Simulation summary

compound	system	method	remark	average energy above the valence band maximum of the Hf d level in the conduction band [eV]	lower edge of the resonant Hf d level in the CB with respect to the VBM [eV]	maximum energy of the Hf d band within the conduction band (VBM = 0) [eV]	filling factor of the Hf d level inside the conduction band (CB) [%]	Hf-projected weight of the Hf d resonance in the conduction band [%]
MgZnO2 (Pmc21) with Hf on 12.5% of the Zn sites (2.6×10²¹ cm⁻³)	ordered alloy, periodic array of neutral dopants, at the undoped r2SCAN lattice, no spin-orbit coupling	TASK on r²SCAN geometries	not checked against measurements; the host is distorted throughout the cell	7.32	6.31	8.64	0.0	55